Ti3GaC (space group Cmcm), uniaxial strain ε = -0.8% along [001] by r2SCAN-L → N(E) within ~0.2 eV of EF 0.662 states/eV per atom
CuSiP2 (space group P-4m2) by r2SCAN-L → N(E) within ~0.2 eV of EF 0.359 states/eV per atom, average Fermi velocity 4.574 10⁵ m/s
La4As3Sb (space group Cmmm) by MN12-L → N(E) within ~0.2 eV of EF 0.076 states/eV per atom
NbReS3Se (space group P3m1) by r2SCAN+D3(BJ) → N(E) within ~0.2 eV of EF 0.577 states/eV per atom, spin polarization near the Fermi level 0.67 %, modulus of rigidity (Hill average) 25.60 GPa, VRH Young's modulus 66.15 GPa, elastic stiffness constant C11 139.3 GPa, elastic stiffness constant C12 85.30 GPa
Ba2TiMnSe6 (space group P-3m1), +0.75% biaxial strain parallel to (0001) by DFT (r2SCAN) (remark: not the ground state) → N(E) within ~0.2 eV of EF 0.205 states/eV per atom, spin polarization near the Fermi level 41.32 %, largest atomic spin magnetic moment 3.287 μB, strain-induced change in total energy 0.796 meV atom⁻¹, direction-averaged in-plane stress σip (positive for tension) 0.683 GPa
TiAs (space group P-6m2), -3% biaxial strain parallel to (0001), zero out-of-plane strain by WC → N(E) within ~0.2 eV of EF 0.770 states/eV per atom, average Fermi velocity 2.623 10⁵ m/s, spin polarization near the Fermi level -20.37 %, largest atomic spin magnetic moment 0.450 μB
NbTi2Ru3 (space group P4/mmm), on the lattice of ZrTi2Ru3 by OFR2 → N(E) within ~0.2 eV of EF 0.625 states/eV per atom
ordered Hf0.5Ti0.5Zn (space group Fm-3m) by rSCAN → N(E) within ~0.2 eV of EF 0.324 states/eV per atom, average Fermi velocity 2.878 10⁵ m/s
Al2N (space group R-3m) by rVV10 → N(E) within ~0.2 eV of EF 0.176 states/eV per atom
CaAlNi4 (space group F-43m), cell parameters taken from CaMgNi4 by OFR2 → N(E) within ~0.2 eV of EF 0.768 states/eV per atom
ScMnAsO (space group P4/nmm), -0.5% biaxial strain in the (001) plane by r2SCAN+rVV10 → N(E) within ~0.2 eV of EF 0.520 states/eV per atom, spin polarization near the Fermi level 28.02 %, largest atomic spin magnetic moment 3.323 μB, strain-induced change in total energy 0.399 meV atom⁻¹, direction-averaged in-plane stress σip (positive for tension) -0.794 GPa
ZnRhCuSi (space group F-43m) by LDA (VWN) → N(E) within ~0.2 eV of EF 0.424 states/eV per atom, average Fermi velocity 7.168 10⁵ m/s
WNi6Zn (space group P4/mmm), -1% biaxial strain parallel to (001) by hybrid DFT (HSE06) → N(E) within ~0.2 eV of EF 0.174 states/eV per atom, strain-induced change in total energy 2.364 meV atom⁻¹, direction-averaged in-plane stress σip (positive for tension) -3.319 GPa
SrLaAu2P2 (space group P-3m1) by PBEsol+SOC → N(E) within ~0.2 eV of EF 0.365 states/eV per atom
BaAl4 (space group I4/mmm) by TPSS → N(E) within ~0.2 eV of EF 0.270 states/eV per atom
Ag3CuPd2Sn2 (space group Amm2) by hybrid DFT (HSE06) → N(E) within ~0.2 eV of EF 0.304 states/eV per atom
NbVMo (space group P3m1) by rev-vdW-DF2 → N(E) within ~0.2 eV of EF 1.084 states/eV per atom, average Fermi velocity 4.032 10⁵ m/s
AgPtCu (space group P4/nmm), on the lattice of CoPtCu by hybrid DFT (HSE06) → N(E) within ~0.2 eV of EF 0.247 states/eV per atom
TiIr2Ga (space group I4/mmm) by MS0 → N(E) within ~0.2 eV of EF 0.236 states/eV per atom, average Fermi velocity 7.711 10⁵ m/s
ZrPtAl (space group P-62m) by DFT-PBEsol → N(E) within ~0.2 eV of EF 0.448 states/eV per atom
La3AuGa2 (space group P4/mmm), -2.25% biaxial strain parallel to (001) by DFT-PBEsol → N(E) within ~0.2 eV of EF 0.958 states/eV per atom, strain-induced change in total energy 4.199 meV atom⁻¹, direction-averaged in-plane stress σip (positive for tension) -0.646 GPa
Hf2BSe (space group R3m), cell parameters taken from Hf2CSe by hybrid DFT (HSE06) → N(E) within ~0.2 eV of EF 0.312 states/eV per atom, average Fermi velocity 5.685 10⁵ m/s
Ta2Si3C4Ge (space group I-4m2) by MS2 → N(E) within ~0.2 eV of EF 0.524 states/eV per atom
Ta2MoWC2 (space group P3m1) by DFT (r2SCAN) → N(E) within ~0.2 eV of EF 0.367 states/eV per atom, directionally averaged bare plasma frequency 5.377 eV, ħω_p,ab 5.313 eV, intraband plasma frequency ωp (E ∥ c) 5.501 eV, direction-averaged ρλ 11.24 10⁻¹⁶ Ω m², basal-plane ρλ 11.12 10⁻¹⁶ Ω m²